## monoclinic hafnium(IV) oxide (P2₁/c), oxygen vacancy complexed with a hafnium vacancy, 3-fold Hf-coordinated O site, mean distance 2.08 Å, total magnetic moment 1 μB for q = -1 and 0 μB for q = -2
HISS results
remark: one charge is never the lowest (negative U)
ΔQ (-1/-2): 3.46 amu^½ Å
maximum displacement of any atom between the q = -1 and q = -2 geometries: 0.33 Å

## gas-phase ligand exchange between TiHF₃ and SiH₄ to form TiH₂F₂ and SiH₃F
ωB97M-V//ωB97X-D3(BJ) results
remark: not checked against measurements
H(products) − H(reactants) at 298 K: 88.8 kJ/mol
ΔG_r at 1 bar and 100 °C: 82.4 kJ/mol
ΔG_r at 1 bar and 200 °C: 80.7 kJ/mol
ΔG_r at 1 bar and 300 °C: 78.9 kJ/mol
ΔG_r at 1 bar and 400 °C: 77.2 kJ/mol